Computed values

At the ωB97M-V/SMD//B3LYP-D4 level, the aqueous SiH(OH)₂-SiH₃ + H2O reaction assisted by H₃PO₄ (Si–Si cleavage in a cluster model of silicon) (3 further explicit waters, etchant at 1 mol/L, direct path with no adduct) (remark: this method missed its lab check) shows an electronic energy of the reactant complex relative to the separated reactants of -45.2 kJ/mol, an electronic energy of the transition state relative to the separated reactants (Si-O forms, Si-Si breaks and 2 H transfers) of 43.6 kJ/mol and an electronic energy of the product complex relative to the separated reactants of -144.6 kJ/mol. According to ωB97M-V/SMD//B3LYP-D4, the aqueous cleavage of the Si-C bond of Si(OH)-CH2 at a corner of the cage Si4(CH2)6, whose other corners bear H (a cluster model of SiC) by water (3 further explicit waters, in pure water, dissociative path) (remark: this method missed its lab check) has an electronic energy of the reactant complex relative to the separated reactants of -29.0 kJ/mol, an electronic energy of the first transition state relative to the separated reactants (Si-C breaks and 3 H transfers) of 166.2 kJ/mol, an electronic energy of the intermediate relative to the separated reactants (with the bond broken and nothing in its place) of 62.5 kJ/mol and an electronic energy of the product complex relative to the separated reactants of -100.2 kJ/mol. According to ωB97M-V/SMD//B3LYP-D4, the aqueous oxidation of the Ge-Ge bond of GeH3-GeH3 (a cluster model of germanium) by H2O2 with HF (3 further explicit waters, etchant at 1 mol/L, its parts already together, one-step oxidation) (remark: this method missed its lab check) has an electronic energy of the reactant complex relative to the separated reactants of -16.0 kJ/mol and an electronic energy of the product complex relative to the separated reactants of -386.0 kJ/mol. According to ωB97M-V/SMD//B3LYP-D4, F⁻-induced W–O bond scission in the WO₃ model cluster WO₂(OH)-OWO₂OH in water (2 further explicit waters, etchant at 1 mol/L, a path on which the metal first binds the new group) (remark: this method missed its lab check; includes the metal's uptake of water; the metal may hold too few waters; forms with a further bridge, which can be much lower, were left out) has an electronic energy of the reactant complex relative to the separated reactants of -134.1 kJ/mol, an electronic energy of the first transition state relative to the separated reactants (W-F forms) of -131.6 kJ/mol, an electronic energy of the intermediate relative to the separated reactants (with the bond whole and a new group other than water on the metal) of -164.7 kJ/mol, an electronic energy of the second transition state relative to the separated reactants (W-O breaks and H transfer) of -114.0 kJ/mol and an electronic energy of the product complex relative to the separated reactants of -143.6 kJ/mol. According to ωB97M-V/SMD//B3LYP-D4, F⁻-induced Sn–O bond scission in the SnO₂ model cluster SnF₃-OSn(OH)₃ in water (3 further explicit waters, etchant at 1 mol/L, a path on which the metal first binds the new group) (remark: this method missed its lab check; includes the metal's uptake of water; the metal may hold too few waters; forms with a further bridge, which can be much lower, were left out) has an electronic energy of the reactant complex relative to the separated reactants of -249.9 kJ/mol, an electronic energy of the first transition state relative to the separated reactants (Sn-F forms and H transfer) of -204.7 kJ/mol, an electronic energy of the intermediate relative to the separated reactants (with the bond whole and a new group other than water on the metal) of -299.4 kJ/mol and an electronic energy of the product complex relative to the separated reactants of -262.4 kJ/mol. According to ωB97M-V/SMD//B3LYP-D4, Hf–N bond cleavage in Hf(OH)₃-NH₂ (a cluster model of an oxidized hafnium nitride surface) by HF₂⁻ in aqueous solution (3 further explicit waters, etchant at 1 mol/L, a path on which the metal first binds the new group) (remark: this method missed its lab check; includes the metal's uptake of water; the metal may hold too few waters) has an electronic energy of the reactant complex relative to the separated reactants of -196.3 kJ/mol, an electronic energy of the first transition state relative to the separated reactants (Hf-F forms) of -174.2 kJ/mol, an electronic energy of the first intermediate relative to the separated reactants (with the bond whole and a new group other than water on the metal) of -233.0 kJ/mol, an electronic energy of the second transition state relative to the separated reactants (Hf-F forms) of -213.3 kJ/mol, an electronic energy of the second intermediate relative to the separated reactants (with the bond whole and a new group other than water on the metal) of -265.0 kJ/mol and an electronic energy of the third transition state relative to the separated reactants (Hf-N breaks) of -215.0 kJ/mol. At the ωB97M-V/SMD//B3LYP-D4 level, water attack on cluster-modeled ZrO₂ (Zr(OH)₃-OZr(OH)₃) with Zr-O bond rupture in aqueous solution (2 further explicit waters, in pure water, hydrolysis) (remark: this method missed its lab check; includes the metal's uptake of water; the metal may hold too few waters; forms with a further bridge, which can be much lower, were left out) shows an electronic energy of the reactant complex relative to the separated reactants of -125.7 kJ/mol, an electronic energy of the transition state relative to the separated reactants (Zr-O breaks) of -74.1 kJ/mol and an electronic energy of the product complex relative to the separated reactants of -77.7 kJ/mol. According to ωB97M-V/SMD//B3LYP-D4, the H₃O⁺-promoted hydrolysis of the Si–N bond of the Si3N4 model cluster Si(NH₂)₂(OH)-NHSiH₃ in water (4 further explicit waters, etchant at 1 mol/L, associative path) (remark: this method missed its lab check) has an electronic energy of the reactant complex relative to the separated reactants of -85.4 kJ/mol, an electronic energy of the first transition state relative to the separated reactants (Si-O forms) of -74.4 kJ/mol, an electronic energy of the first intermediate relative to the separated reactants (adduct) of -95.9 kJ/mol, an electronic energy of the second transition state relative to the separated reactants (H transfer) of -83.0 kJ/mol, an electronic energy of the second intermediate relative to the separated reactants (adduct) of -81.9 kJ/mol and an electronic energy of the third transition state relative to the separated reactants (2 H transfers) of -83.0 kJ/mol.